Calculated properties

formula  system  theory  remark  result
reaction of H₂SO₄ with Ga(OH)₂(H₂O)–OGa(OH)₂(H₂O) (model compound for Ga₂O₃) that cleaves the Ga–O linkage in aqueous solution  3 further explicit waters, etchant at 1 mol/L, its parts already together, a path on which the metal first binds the new group  LC-ωPBE-D3(BJ)/SMD//B3LYP-D4  this method missed its lab check; the change with temperature is unreliable; the metal has fewer neighbors than in many solids, so may react far more easily than its film; the metal may hold too few waters; ωB97M-V's barriers on metals are below measured ones; forms with a further bridge, which can be much lower, were left out  log₁₀(k_TST/s⁻¹) per bond (80 °C, [preassociated etchant] = 1 M) 4.2; log₁₀(k_TST/s⁻¹) per bond (160 °C, [preassociated etchant] = 1 M) 5.7
attack of H₂SO₄(aq) that breaks the Si–N bond of Si(NH₂)₂(OH)-NHSiH₃ (a cluster representing silicon nitride)  3 further explicit waters, etchant at 1 mol/L, its parts already together, associative path  ωB97M-V/C-PCM//B3LYP-D4  this method missed its lab check; the change with temperature is unreliable; probably overstates the barrier, as another protonated group would leave first; ωB97M-V's Si-N barriers are far below those from measured etch rates  log₁₀(k_TST/s⁻¹) per bond (80 °C, [preassociated etchant] = 1 M) 6.1; log₁₀(k_TST/s⁻¹) per bond (160 °C, [preassociated etchant] = 1 M) 7.3
aqueous cleavage of the Si-Cl bond of Si(OSiH3)3-Cl (a cluster model of SiO2 with leftover Cl) by HF  3 further explicit waters, etchant at 1 mol/L, direct path with no adduct  LC-ωPBE-D3(BJ)/SMD//B3LYP-D4  this method missed its lab check; the change with temperature is unreliable  log10(k_Eyring/s⁻¹) per bond at 80 °C with 1 mol/L etchant 3.0
reaction of HF with SiF₃–SnH₃ (model compound for SiGeSn) that cleaves the Si–Sn linkage in aqueous solution  3 further explicit waters, etchant at 1 mol/L, associative path  PBE0-D3(BJ)/SMD//B3LYP-D4  this method missed its lab check; the change with temperature is unreliable  log10(k_Eyring/s⁻¹) per bond at 80 °C with 1 mol/L etchant 2.9